{"compound": "SnIn2Br2I2", "space_group": "C2/m", "method": "PBEsol", "hole mass (harmonic mean over directions) [m_e]": 0.461, "shear modulus (Hill average) [GPa]": 7.10, "Young's modulus (Hill average) [GPa]": 18.81, "Poisson's ratio (Hill average)": 0.325, "longitudinal speed of sound in a polycrystal [km/s]": 2.328}
{"compound": "barium silver bismuth sulfide BaAgBiS3", "space_group": "P2_1/m", "method": "optB88-vdW", "remark": "doubtful", "hole mass (harmonic mean over directions) [m_e]": 1.409}
{"compound": "ordered Mg0.2Cd0.4Hg0.4Se", "space_group": "I-4m2", "method": "WC", "remark": "doubtful: the gap is so narrow that the bands may be inverted", "hole mass (harmonic mean over directions) [m_e]": 0.084}
{"compound": "sodium tantalum bromide NaTaBr6", "space_group": "C2/m", "method": "r²SCAN", "remark": "doubtful", "hole mass (harmonic mean over directions) [m_e]": 2.504}
{"compound": "ordered Sr1.5Ca1.5Ga2P4", "space_group": "C2", "method": "LDA", "hole mass (harmonic mean over directions) [m_e]": 0.295}
{"compound": "1T-tin disulfide", "system": "two-dimensional (2D) nanosheet, 2 ML", "method": "r2SCAN+rVV10", "hole mass (harmonic mean over directions) [m_e]": 0.439}
{"compound": "silver gold vanadium selenide Ag2AuVSe4", "space_group": "P-42m", "method": "SCAN+rVV10", "hole mass (harmonic mean over directions) [m_e]": 0.482}
{"compound": "GaInZnSe2Te2", "space_group": "C2", "method": "HSE06", "hole mass (harmonic mean over directions) [m_e]": 0.291}
{"compound": "Ba4Zn4P2BiSbO2", "space_group": "P1", "method": "r²SCAN", "hole mass (harmonic mean over directions) [m_e]": 0.246, "energy of mixing from Ba2Zn2PSbO and Ba2Zn2PBiO in the Cm structure [meV/atom]": 0.368}
{"compound": "ordered Li4Sr0.5Ca0.5Bi2", "space_group": "P2/m", "method": "LDA", "hole mass (harmonic mean over directions) [m_e]": 0.168}
{"compound": "Na2SrSeS", "space_group": "C2/m", "method": "PBEsol", "hole mass (harmonic mean over directions) [m_e]": 0.767, "energy of mixing from SrNa2S2 and SrNa2Se2 in the P-3m1 structure [meV/atom]": 6.414}
{"compound": "magnesium silver gallium selenide Mg2AgGaSe4", "space_group": "I-42m", "method": "mBEEF", "remark": "doubtful", "hole mass (harmonic mean over directions) [m_e]": 0.833}
{"compound": "Rb2KNb3O9", "space_group": "P3m1", "method": "LDA", "remark": "doubtful", "hole mass (harmonic mean over directions) [m_e]": 1.706}
{"compound": "TaRuFeAl", "space_group": "F-43m", "method": "rMS-RPBEl", "hole mass (harmonic mean over directions) [m_e]": 0.434}
{"compound": "lanthanum yttrium nickel oxide LaY3Ni4O10", "space_group": "Pm", "method": "r²SCAN", "remark": "doubtful", "hole mass (harmonic mean over directions) [m_e]": 8.110}
{"compound": "Pb2Sn6Se7S", "space_group": "Cm", "method": "rev-vdW-DF2", "hole mass (harmonic mean over directions) [m_e]": 0.127, "energy of mixing from PbSn3S4 and PbSn3Se4 in the Pm structure [meV/atom]": 2.890}